{"compound": "rhombohedral SnPbAs2", "space_group": "R3m", "system": "+1.2% shear strain between [11-20] and [1-100]", "method": "LDA", "computed band gap [eV]": 0.00}
{"compound": "orthorhombic Ag2CuPS4", "space_group": "Fmm2", "method": "HSE06", "volume [Å³ per atom]": 20.4}
{"compound": "LaYO3", "space_group": "Imma", "system": "-2% biaxial strain in the (100) plane", "method": "PET-OMat-S (machine-learned potential)", "energy relative to the unstrained cell [meV/atom]": 10.33, "mean in-plane stress, positive in tension [GPa]": -5.388}
{"compound": "trigonal BaHfAs2O8", "space_group": "P-3m1", "method": "LMBJ", "mean electron effective mass [electron masses]": 0.63}